DFT results

crystal, space group, case, functional, remark, "E − E(P3m1 order, 50% unlike pairs) [meV/atom]"
ordered PdTeSe0.5S0.5, P3m1, ordered P3m1 structure with 12% unlike-atom pairs, PET-OMat-S (machine-learned potential), doubtful: it includes the strain energy of another functional's geometry, 21.05